According to DFT (r2SCAN), Pb2Nb2O3(SeO3)4 [C2/c] has an energy offset between the first and second valence bands of 0.00 eV.
According to DFT (r2SCAN), KSbO2 [C2/c] has an energy offset between the first and second valence bands of 0.95 eV.